Simulation summary

Task: estimate the HISS result for near-interface Nb_Hf in an a-HfO2/a-SiO2 stack (7-coordinated site (all O) in amorphous HfO2, 0.2 Å away from interface 2) (remark: one site in one model; includes a wider rearrangement of the stack; not converged with the cell's size; the same calculation in HSE06 missed its lab check).
Answer: thermodynamic charge-state transition energy (-1/-3) measured from the valence band top of amorphous HfO2 5.02 eV